DFT results

[PBEsol on HSE06 geometries] hexagonal La2O3, Sn_La center, charge 0, spin 1/2, about C3v symmetry, nucleus: La with 7 O at 2.38 to 2.76 Å, 5.33 Å from the atom with the most spin, mean of 3 alike (remark: this charge is never the stable one; the isotropic part lacks core polarization): isotropic part of the ¹³⁹La hyperfine tensor = 12.1 MHz, b(¹³⁹La) (A∥ = a_iso + 2b) = 0.25 MHz